Calculations on gallium at the germanium position in rutile germanium dioxide (lowest formation energy configuration for each q) with HSEsol (remark: not checked against measurements) yield a relaxation volume ΔV_rel of the 0 charge state of 3.7 Å^3.
With HSE06, we obtain for an arsenic–oxygen defect pair (As(Si)–O(C)) in 4H-silicon carbide [P6₃mc, No. 186] (lowest formation energy configuration for each q) (remark: not checked against measurements) a relaxation volume of the defect with charge +1, electron chemical potential at the VBM of 3.8 Å^3, a trace of the relaxation volume tensor for q = +1, EF at the CBM of 4.2 Å^3, a slope of defect formation energy vs. (001) biaxial tensile strain, charge state +1, Fermi level at VBM of -190 meV/%, a strain derivative of the defect formation energy for uniaxial stress along [100] (tensile strain positive), charge state +1, EF at the VBM, minimum over defect orientations of -125 meV/% and a max. dE_f/dε over orientations (uniaxial stress ∥ [100], tensile ε > 0, q = +1, EF = E_VBM) of 25 meV/%.
Calculations on an aluminum–nitrogen defect pair (Al(Si)–N(Si)) in silicon (lowest formation energy configuration for each q) with DD-r2SCAN yield a relaxation volume ΔV_rel of the 0 charge state of -22.1 Å^3, a dE_f/dε for biaxial strain in the (001) plane, tension positive, q = 0 of 173 meV/%, a lowest slope of formation energy vs. tensile strain among defect orientations, uniaxial stress along [110], charge 0 of 77 meV/% and a highest slope of formation energy vs. tensile strain among defect orientations, uniaxial stress along [110], charge 0 of 85 meV/%.
With HSE06, we obtain for a palladium interstitial in sapphire (alumina) (most stable configuration on the diffusion path) (remark: not checked against measurements) a relaxation volume ΔV_rel of the 0 charge state of 18.4 Å^3.
Calculations on a fluorine–hydrogen defect pair (F(O)–Hᵢ) in zirconium silicate [I4₁/amd, No. 141] (lowest formation energy configuration for each q) with HSE06 (remark: the pair may not be bound; not checked against measurements) yield a relaxation volume of the defect with charge +2, electron chemical potential at the VBM of 4.4 Å^3, a trace of the relaxation volume tensor for q = +2, EF at the CBM of 13.3 Å^3, a slope of defect formation energy vs. (001) biaxial tensile strain, charge state +2, Fermi level at VBM of -70 meV/%, a strain derivative of the defect formation energy for uniaxial stress along [100] (tensile strain positive), charge state +2, EF at the VBM, minimum over defect orientations of -112 meV/% and a max. dE_f/dε over orientations (uniaxial stress ∥ [100], tensile ε > 0, q = +2, EF = E_VBM) of 46 meV/%.
With HSE06, we obtain for gallium at the silicon position in beta-silicon nitride (lowest formation energy configuration for each q) (remark: not checked against measurements) a relaxation volume ΔV_rel of the 0 charge state of 6.9 Å^3.
Calculations on zinc on the indium site in IGZO [P2/m, No. 10] (no cation disorder, lowest-energy defect geometry at each charge) with HSE06 (remark: not checked against measurements) yield a relaxation volume of the defect with charge +1, electron chemical potential at the VBM of -1.7 Å^3 and a trace of the relaxation volume tensor for q = +1, EF at the CBM of 2.0 Å^3.
With PBEsol, we obtain for substitutional lithium in tungsten (remark: this method missed its lab check) an Ω_rel of -3.0 Å^3, a dE_f/dε for biaxial strain in the (110) plane, tension positive of 70 meV/% and a formation energy change per unit tensile strain under [100] uniaxial stress of 27 meV/%.
With PBEsol, we obtain for interstitial Si in HfO2 [Pca21] (in the lowest form on its migration path) (remark: a rival form or path lies close; not checked against measurements) a relaxation volume ΔV_rel of the 0 charge state of 12.5 Å^3.
Calculations on a lattice vacancy in ruthenium [P6₃/mmc, No. 194] with r2SCAN yield a defect relaxation volume (96-site supercell) of -4.1 Å^3 and a ΔSf^vib (vibrational formation entropy) of 2.9 k_B.
Calculations on an oxygen–oxygen defect pair (O(N)–O(N)) in aluminum nitride (lowest formation energy configuration for each q) with DD-r2SCAN (remark: not checked against measurements) yield a relaxation volume ΔV_rel of the 0 charge state of 5.1 Å^3, a dE_f/dε for biaxial strain in the (001) plane, tension positive, q = 0 of -122 meV/%, a lowest slope of formation energy vs. tensile strain among defect orientations, uniaxial stress along [100], charge 0 of -133 meV/% and a highest slope of formation energy vs. tensile strain among defect orientations, uniaxial stress along [100], charge 0 of 34 meV/%.
Calculations on oxygen diffusing interstitially in dinickel silicide [Pnma, No. 62] (at the highest-energy transition state for diffusion along [010], O coordinated by 1 Si and 2 Ni) with r2SCAN (remark: rough, from a coarse k-mesh) yield an Ω_rel of 10.7 Å^3.
With r2SCAN, we obtain for a sulfur interstitial in cubic diamond (carbon) (most stable configuration on the diffusion path) (remark: this method missed its lab check) a relaxation volume ΔV_rel of the 0 charge state of 17.3 Å^3.
With HSE06, we obtain for F on N's site next to interstitial H in wurtzite GaN [P63mc] (in its lowest form at each charge) (remark: the pair may not be bound; not checked against measurements) a relaxation volume of the defect with charge +3, electron chemical potential at the VBM of 13.4 Å^3, a trace of the relaxation volume tensor for q = +3, EF at the CBM of 31.7 Å^3, a slope of defect formation energy vs. (001) biaxial tensile strain, charge state +3, Fermi level at VBM of -318 meV/%, a strain derivative of the defect formation energy for uniaxial stress along [100] (tensile strain positive), charge state +3, EF at the VBM, minimum over defect orientations of -126 meV/% and a max. dE_f/dε over orientations (uniaxial stress ∥ [100], tensile ε > 0, q = +3, EF = E_VBM) of -93 meV/%.
Calculations on a native aluminum interstitial in OsAl [Pm3̄m, No. 221] ((Al-Al)_Al dumbbell interstitial, ~⟨110⟩ orientation) with r2SCAN yield a defect relaxation volume (108-site supercell) of 22.7 Å^3.
With DD-r2SCAN, we obtain for a nitrogen–hydrogen defect pair (N(O)–Hᵢ) in low quartz (silica) (lowest formation energy configuration for each q) (remark: not checked against measurements) a relaxation volume ΔV_rel of the 0 charge state of 5.2 Å^3, a dE_f/dε for biaxial strain in the (001) plane, tension positive, q = 0 of -27 meV/%, a lowest slope of formation energy vs. tensile strain among defect orientations, uniaxial stress along [100], charge 0 of -22 meV/% and a highest slope of formation energy vs. tensile strain among defect orientations, uniaxial stress along [100], charge 0 of -4 meV/%.
Calculations on B trapped at a vacancy of Sc in Al3Sc [Pm-3m] (B next to 4 Al and 1 Sc) with r2SCAN (remark: rough, from a coarse k-mesh) yield an Ω_rel of 0.0 Å^3.
Calculations on an aluminum interstitial in anatase titanium dioxide (most stable configuration on the diffusion path) with r2SCAN (remark: not checked against measurements) yield a relaxation volume of the defect with charge +3, electron chemical potential at the VBM of 10.5 Å^3 and a trace of the relaxation volume tensor for q = +3, EF at the CBM of 8.8 Å^3.
With DD-r2SCAN, we obtain for a nitrogen–hydrogen defect pair (N(O)–Hᵢ) in rutile tin dioxide [P4₂/mnm, No. 136] (lowest formation energy configuration for each q) (remark: not checked against measurements) a relaxation volume ΔV_rel of the 0 charge state of 3.6 Å^3, a dE_f/dε for biaxial strain in the (001) plane, tension positive, q = 0 of -74 meV/%, a lowest slope of formation energy vs. tensile strain among defect orientations, uniaxial stress along [100], charge 0 of -42 meV/% and a highest slope of formation energy vs. tensile strain among defect orientations, uniaxial stress along [100], charge 0 of 12 meV/%.
With RPBE, we obtain for the cobalt–vacancy pair (Co(Rh)–V(Rh)) in rhodium (most stable configuration on the diffusion path) (remark: the same calculation in PBEsol missed its lab check) an Ω_rel of -6.9 Å^3.
Calculations on germanium at the cobalt position in FeSi-type cobalt monosilicide with PBEsol (remark: not checked against measurements) yield an Ω_rel of 8.4 Å^3, a dE_f/dε for biaxial strain in the (001) plane, tension positive of -154 meV/% and a formation energy change per unit tensile strain under [100] uniaxial stress of -55 meV/%.
Calculations on N on O's site next to a vacancy of Zn in wurtzite ZnO [P63mc] (in its lowest form at each charge) with DD-r2SCAN (remark: not checked against measurements) yield a relaxation volume of the defect with charge -2, electron chemical potential at the VBM of 2.7 Å^3, a trace of the relaxation volume tensor for q = -2, EF at the CBM of -2.3 Å^3, a slope of defect formation energy vs. (001) biaxial tensile strain, charge state -2, Fermi level at VBM of -16 meV/%, a strain derivative of the defect formation energy for uniaxial stress along [100] (tensile strain positive), charge state -2, EF at the VBM, minimum over defect orientations of -19 meV/% and a max. dE_f/dε over orientations (uniaxial stress ∥ [100], tensile ε > 0, q = -2, EF = E_VBM) of 3 meV/%.
Calculations on substitutional chromium in niobium [Im3̄m, No. 229] with r2SCAN (remark: it's magnetic in only some functionals) yield a defect relaxation volume (216-site supercell) of -4.2 Å^3, a separation between the defect atom and its nearest Nb neighbour of 2.84 Å, a QTAIM charge of the Cr defect atom of -0.21 e and a local magnetic moment of the Cr defect atom, positive when parallel to the cell's total moment of 2.71 Bohr magnetons.
Calculations on interstitial Cu in zinc-blende InP [F-43m] (in the lowest form on its migration path) with DD-r2SCAN (remark: the same calculation in r2SCAN missed its lab check) yield a relaxation volume of the defect with charge +1, electron chemical potential at the VBM of 8.6 Å^3 and a trace of the relaxation volume tensor for q = +1, EF at the CBM of 22.6 Å^3.